Within r2SCAN+rVV10, tetragonal BaAu<sub>2</sub>Te<sub>2</sub> (space group I4<sub>1</sub>/amd) is found to have an average Bader volume per Ba atom of 28.8 Å^3, an average Bader volume per Au atom of 32.9 Å^3 and an average Bader volume per Te atom of 38.9 Å^3.
Within DFT-r2SCAN, orthorhombic Pd<sub>5</sub>In<sub>2</sub>Ga (space group Pbam) is found to have an average Bader volume per Pd atom of 17.2 Å^3, an average Bader volume per In atom of 14.9 Å^3 and an average Bader volume per Ga atom of 12.2 Å^3.
Zr4AsP3 (space group R-3m) was studied in DFT-r2SCAN, where its average Bader volume per Zr atom equals 13.8 Å^3, its average Bader volume per As atom equals 26.0 Å^3 and its average Bader volume per P atom equals 23.6 Å^3.
Within DFT-r2SCAN, tetragonal Sc<sub>2</sub>CrPd<sub>9</sub> (space group P4/mmm) is found to have an average Bader volume per Sc atom of 9.8 Å^3, an average Bader volume per Cr atom of 11.0 Å^3 and an average Bader volume per Pd atom of 17.1 Å^3.
Within r2SCAN+rVV10, cubic Y<sub>6</sub>MgTe<sub>8</sub> (space group Fm-3m) is found to have an average Bader volume per Y atom of 16.9 Å^3, an average Bader volume per Mg atom of 6.9 Å^3 and an average Bader volume per Te atom of 43.6 Å^3.
Fe2Pt8Cu (space group C2/m) was studied in DFT-r2SCAN, where its average Bader volume per Fe atom equals 9.5 Å^3, its average Bader volume per Pt atom equals 16.4 Å^3 and its average Bader volume per Cu atom equals 10.3 Å^3.
tetragonal CuMnSe<sub>2</sub> (space group P-4m2) was studied in DFT-r2SCAN, where its average Bader volume per Cu atom equals 14.7 Å^3, its average Bader volume per Mn atom equals 14.5 Å^3 and its average Bader volume per Se atom equals 29.8 Å^3.
rhombohedral Pd<sub>3</sub>Ga<sub>2</sub> (space group R-3m) was studied in DFT-r2SCAN, where its average Bader volume per Pd atom equals 16.5 Å^3 and its average Bader volume per Ga atom equals 11.9 Å^3.
Within r2SCAN+rVV10, C2O2N2Br2 (space group P212121) is found to have an average Bader volume per C atom of 7.9 Å^3, an average Bader volume per O atom of 14.9 Å^3, an average Bader volume per N atom of 11.3 Å^3 and an average Bader volume per Br atom of 35.9 Å^3.
cubic Co<sub>2</sub>VSi (space group Fm-3m) was studied in DFT-r2SCAN, where its average Bader volume per Co atom equals 11.6 Å^3, its average Bader volume per V atom equals 8.9 Å^3 and its average Bader volume per Si atom equals 12.5 Å^3.
Within r2SCAN+rVV10, Fr2YbI4 (space group I4/mmm) is found to have an average Bader volume per Fr atom of 47.5 Å^3, an average Bader volume per Yb atom of 17.4 Å^3 and an average Bader volume per I atom of 55.1 Å^3.
tetragonal BaMg<sub>2</sub>Ag<sub>2</sub> (space group I4/mmm) was studied in DFT-r2SCAN, where its average Bader volume per Ba atom equals 29.3 Å^3, its average Bader volume per Mg atom equals 10.8 Å^3 and its average Bader volume per Ag atom equals 41.0 Å^3.
Sm3Co4Sn13 (space group Pm-3n) was studied in DFT-r2SCAN, where its average Bader volume per Sm atom equals 19.4 Å^3, its average Bader volume per Co atom equals 15.2 Å^3 and its average Bader volume per Sn atom equals 24.2 Å^3.
monoclinic KI<sub>2</sub>Br<sub>6</sub> (space group C2/c) was studied in r2SCAN+rVV10, where its average Bader volume per K atom equals 23.5 Å^3, its average Bader volume per I atom equals 34.2 Å^3 and its average Bader volume per Br atom equals 38.1 Å^3.
orthorhombic SrNiSn<sub>3</sub> (space group Pmn2<sub>1</sub>) was studied in DFT-r2SCAN, where its average Bader volume per Sr atom equals 19.2 Å^3, its average Bader volume per Ni atom equals 17.2 Å^3 and its average Bader volume per Sn atom equals 29.1 Å^3.
Within DFT-r2SCAN, rhombohedral In<sub>3</sub>Sn<sub>2</sub> (space group R-3m) is found to have an average Bader volume per In atom of 26.5 Å^3 and an average Bader volume per Sn atom of 27.2 Å^3.